Computed values

* MoCoGa (space group F-43m): DFT-HSE06 theoretical least direct gap 0.30 eV, theoretical band gap with spin-orbit coupling 0.24 eV, theoretical least direct gap with spin-orbit coupling 0.24 eV
* CaSi2 (space group #212): DFT-r2SCAN interband ε2 (0.5 eV) 7.5, interband ε2 (0.75 eV) 7.4, interband ε2 (1 eV) 2.4, interband ε2 (1.25 eV) 6.5, interband ε2 (1.5 eV) 13, interband ε2 (2 eV) 23
* Zn4Pt2La (space group #136): DFT-r2SCAN interband ε2 (0.5 eV) 66, interband ε2 (0.75 eV) 44, interband ε2 (1 eV) 35, interband ε2 (1.25 eV) 26, interband ε2 (1.5 eV) 22, interband ε2 (2 eV) 17
* EuLiK2Cl6 (space group #225): r²SCAN+rVV10 effective density of valence states at 300 K 2.6e+20 per cm³, distance to the next valence band of its spin 0.00 eV, distance to the valence top of the other spin 0.17 eV